DFT results

| formula | space group | system | theory | remark | result | measured |
|---|---|---|---|---|---|---|
| Cu2Si | #189 | - | PBEsol | - | lowest q = 0 optical phonon frequency ν_opt (minus sign if imaginary) 87.24 cm⁻¹ | - |
| CoNb4As | #124 | - | OFR2 | - | N(E) within ~0.4 eV of E_F 0.810 states/eV per atom | - |
| In3Pd7 | #12 | - | PBEsol | - | bulk modulus B_0 164 GPa | - |
| ordered Ba1.5Sr0.5CuO3 | #5 | - | r2SCAN | - | mean Ba–neighbor distance (7 nearest neighbors) 2.734 Å; mean Sr–neighbor distance (7 nearest neighbors) 2.688 Å | - |
| Cs2SrPb2Se4 | C2/m | (010) surface, 8.6 Å film | HSE06 | - | VBM depth below vacuum 4.68 eV | - |
| BaTiO3 | C2221 | - | r²SCANh | - | theoretical widest band gap in the vicinity of the Fermi level 3.355 eV; theoretical energy gap between occupied and unoccupied states 3.355 eV | BaTiO3 (tetragonal, P4mm): band gap 3.3 eV |
| (110)-oriented Ni3PtCo surface | #107 | 5.5 Å film | HISS | - | theoretical VBM–CBM gap 0.00 eV | - |
| HfZrBiSb | P-3m1 | (11-20) surface, 6.2 Å film | HSE06 | doubtful: it includes the strain energy of another functional's geometry | surface energy σ 1.17 J/m² | - |
| (010)-oriented Ga6Ag5Mg surface | #12 | 13.2 Å film | HISS | - | theoretical VBM–CBM gap 0.00 eV | - |
| Ta2W5 | R-3m | (0001) surface, 6.4 Å film | rMS-RPBEl | doubtful: it includes the strain energy of another functional's geometry | surface energy σ 3.74 J/m² | - |
| TcKO3 | #11 | - | PBEsol | doubtful | hole effective mass (harmonic mean over directions) 6.567 m_0 | - |
| keithconnite (Pd20Te7) | - | substitutional Cu impurity at the Pd site (CuPd) (site 3 of 4), 1 in 20 | r2SCAN | - | N(E) within ~0.4 eV of E_F 0.425 states/eV per atom | - |
| Ba2SrCa | F-43m | (110) surface, 6.6 Å film | r²SCAN+SOC | - | work function φ 2.36 eV | - |
| Heusler AlRu2Nb | - | substitutional Si impurity at the Al site (SiAl), 1 in 8 | HSE06 | - | substitution energy E_sub 0.72 eV | - |
| Mg4CaGe3 | #123 | - | r2SCAN | - | theoretical VBM–CBM gap 0.00 eV | - |
| AlCu2AgSc4 | #166 | neutral Sc-site vacancy (VSc) (8-fold site), 32-atom cell | HSE06 | - | N(E) within ~0.4 eV of E_F 0.546 states/eV per atom | - |
| MnLu2Se4 | #141 | - | PBEsol | - | lattice parameter a 7.964 Å; unit-cell parameter c 11.24 Å | - |
| TiW2 | I4/mmm | (001) surface, 14.2 Å film | HSE06 | - | work function φ 4.04 eV | - |
| (100)-oriented Al3Nb2 surface | #12 | 6.9 Å film | r2SCAN | - | surface energy σ 1.87 J/m² | - |
| In2SiO5 | P-1 | - | HSE06 | - | theoretical widest band gap in the vicinity of the Fermi level 4.128 eV; theoretical energy gap between occupied and unoccupied states 4.128 eV | - |
| Rh3ScC | #221 | neutral B interstitial defect (B_i), 35-atom cell, from the pure elements | TM | doubtful: it includes the strain energy of another functional's geometry | E_f 1.87 eV | - |
| Sn3TiS8 | #164 | - | HSE06+D3(BJ) | - | theoretical widest band gap in the vicinity of the Fermi level 1.343 eV; theoretical energy gap between occupied and unoccupied states 1.343 eV | - |
| Hf2ZrS4Se2 | - | V substituting for Zr in a sheet, 1 in 4 | r²SCAN+rVV10 | - | net spin magnetic moment per cell 1 Bohr magnetons; largest local spin magnetic moment μ_spin 1.078 Bohr magnetons | - |
| Pt2Al | Pnma | - | PBEsol | - | atomic volume 14.4 Å^3/atom | - |